r2SCAN predicts that a bismuth substitutional next to an interstitial nickel atom in diamond cubic elemental silicon (spin magnetic moments of 0 and 1 μB in charge states +1 and 0, respectively) (remark: the pair isn't bound at some charges; depends on the cell's size; from an extrapolated curve; such barriers missed their lab check, and real ones can be far lower) has a classical capture barrier from the configuration-coordinate curves (hole capture at charge 0) of 2.40 eV. DD-r2SCAN predicts that a substitutional boron impurity at the silicon site next to a substitutional carbon impurity at the silicon site in β-trisilicon tetranitride (space group P6_3/m, no. 176) (spin magnetic moments of 1 and 0 μB in charge states -2 and -3, respectively) (remark: the pair isn't bound at some charges; one vibration describes it poorly; such barriers missed their lab check, and real ones can be far lower) has a classical capture barrier from the configuration-coordinate curves (electron capture at charge -2) of 0.21 eV, a Marcus capture barrier (electron capture at charge -2) of 0.07 eV and a Marcus capture barrier (hole capture at charge -3) of 0.89 eV. DD-r2SCAN gives a substitutional lithium impurity at the gallium site next to an interstitial fluorine atom in wurtzite gallium mononitride (space group P6_3mc, no. 186) (spin magnetic moments of 1 and 0 μB in charge states -2 and -3, respectively) (remark: the pair isn't bound at some charges; such barriers missed their lab check, and real ones can be far lower) a classical capture barrier from the configuration-coordinate curves (electron capture at charge -2) of 0.00 eV, a Marcus capture barrier (electron capture at charge -2) of 0.00 eV and a Marcus capture barrier (hole capture at charge -3) of 0.61 eV. r2SCAN predicts that W on Hf's site in HfO2 (space group Pca21) (net spin 2 μB at charge -2 and 1 μB at charge -3) (remark: one charge is never the lowest (negative U); such barriers missed their lab check, and real ones can be far lower) has a classical capture barrier from the configuration-coordinate curves (electron capture at charge -2) of 0.07 eV, a Marcus capture barrier (electron capture at charge -2) of 0.05 eV and a Marcus capture barrier (hole capture at charge -3) of 2.17 eV. r2SCAN gives a substitutional scandium impurity at the hafnium site in hafnium zirconate (HfZrO4) (space group Pc, no. 7) (spin magnetic moments of 1 and 0 μB in charge states 0 and -1, respectively) (remark: the same atoms are lower as another defect; the host also self-traps holes; from an extrapolated curve; such barriers missed their lab check, and real ones can be far lower) a classical capture barrier from the configuration-coordinate curves (hole capture at charge -1) of 0.15 eV and a Marcus capture barrier (hole capture at charge -1) of 0.17 eV. HISS predicts that Ni on Si's site in Si2N2O (space group Cmc21) (net spin 3 μB at charge -1 and 2 μB at charge -2) (remark: from an extrapolated curve; such barriers missed their lab check, and real ones can be far lower) has a classical capture barrier from the configuration-coordinate curves (electron capture at charge -1) of 2.33 eV. HISS predicts that a substitutional tantalum impurity at the aluminum site in α-aluminium oxide (spin magnetic moments of 2 and 3 μB in charge states 0 and -1, respectively) (remark: such barriers missed their lab check, and real ones can be far lower) has a classical capture barrier from the configuration-coordinate curves (electron capture at charge 0) of 0.15 eV and a Marcus capture barrier (electron capture at charge 0) of 0.15 eV. HISS predicts that a substitutional gold impurity at the gallium site in ZB gallium monoarsenide (spin magnetic moments of 3 and 2 μB in charge states +1 and 0, respectively) (remark: the spin is unsure; such barriers missed their lab check, and real ones can be far lower) has a classical capture barrier from the configuration-coordinate curves (hole capture at charge 0) of 0.02 eV and a Marcus capture barrier (hole capture at charge 0) of 0.02 eV. HISS predicts that interstitial C in monoclinic ZrO2 (space group P21/c) (net spin 1 μB at charge +3 and 0 μB at charge +2, in a metastable form at charge +2) (remark: one charge is never the lowest (negative U); the host also self-traps holes; such barriers missed their lab check, and real ones can be far lower) has a classical capture barrier from the configuration-coordinate curves (hole capture at charge +2) of 0.22 eV and a Marcus capture barrier (hole capture at charge +2) of 0.20 eV. r2SCAN predicts that a substitutional antimony impurity at the indium site in cubic indium monophosphide (space group F-43m, no. 216) (spin magnetic moments of 0 and 1 μB in charge states +2 and +1, respectively) (remark: from an extrapolated curve; such barriers missed their lab check, and real ones can be far lower) has a classical capture barrier from the configuration-coordinate curves (electron capture at charge +2) of 0.05 eV. HSE06 predicts that a substitutional nickel impurity at the tin site in tetragonal rutile tin(IV) oxide (spin magnetic moments of 3 and 2 μB in charge states -1 and -2, respectively) (remark: the spin is unsure; such barriers missed their lab check, and real ones can be far lower) has a classical capture barrier from the configuration-coordinate curves (electron capture at charge -1) of 0.01 eV, a Marcus capture barrier (electron capture at charge -1) of 0.01 eV, a classical capture barrier from the configuration-coordinate curves (hole capture at charge -2) of 0.57 eV and a Marcus capture barrier (hole capture at charge -2) of 0.55 eV. HISS predicts that a substitutional bismuth impurity at the lanthanum site in hexagonal lanthanum(III) oxide (spin magnetic moments of 1 and 0 μB in charge states +1 and 0, respectively) (remark: one charge is never the lowest (negative U); such barriers missed their lab check, and real ones can be far lower) has a classical capture barrier from the configuration-coordinate curves (electron capture at charge +1) of 2.46 eV. HISS gives a carbon-on-silicon antisite next to a silicon vacancy in 4H-carborundum (space group P6_3mc, no. 186) (hh configuration (hexagonal Si site + hexagonal Si site), total magnetic moment 1 μB for q = +1 and 0 μB for q = 0) (remark: the same atoms are lower as another defect; may be a broken-symmetry spin state; the spin is unsure; the carrier changes its orbital on the way; such barriers missed their lab check, and real ones can be far lower) a classical capture barrier from the configuration-coordinate curves (hole capture at charge 0) of 0.00 eV. r2SCAN predicts that a substitutional chlorine impurity at the nitrogen site in 2H-aluminium nitride (spin magnetic moments of 0 and 1 μB in charge states 0 and -1, respectively) (remark: such barriers missed their lab check, and real ones can be far lower) has a classical capture barrier from the configuration-coordinate curves (electron capture at charge 0) of 0.09 eV and a Marcus capture barrier (electron capture at charge 0) of 0.09 eV. r2SCAN predicts that Fe on Y's site in cubic Y2O3 (space group Ia-3) (on the Y site with 6 O neighbours at a mean 2.28 Å, net spin 4 μB at charge -1 and 3 μB at charge -2, in a metastable form at charge -1) (remark: a real capture probably passes through an excited state; the host also self-traps holes; from an extrapolated curve; such barriers missed their lab check, and real ones can be far lower) has a classical capture barrier from the configuration-coordinate curves (hole capture at charge -2) of 2.32 eV and a Marcus capture barrier (hole capture at charge -2) of 1.99 eV. DD-r2SCAN predicts that Co on Ti's site in anatase TiO2 (space group I41/amd) (net spin 4 μB at charge -1 and 3 μB at charge -2) (remark: from an extrapolated curve; such barriers missed their lab check, and real ones can be far lower) has a classical capture barrier from the configuration-coordinate curves (electron capture at charge -1) of 0.12 eV.